1. HfMn2Al5 intermetallic (#139): MS-B86bl (remark: doubtful: it includes the strain energy of another functional's geometry) ΔEf -0.37 eV/atom
2. CaCu2O3 (calcium copper oxide) (#59), +1% biaxial strain in the (001) plane, other dimensions held: HSE06 N(E) within ~0.4 eV of EF 0.203 states/eV per atom, strain energy per atom 1.911 meV/atom, average in-plane normal stress (+ tensile, − compressive) 2.401 GPa
3. NbSn3Se7Te (#156): OFR2 (remark: doubtful: it includes the strain energy of another functional's geometry) ΔEf -0.28 eV/atom
4. AgBiSb2Te4 (#69): HSE06 computed band-gap energy 0.00 eV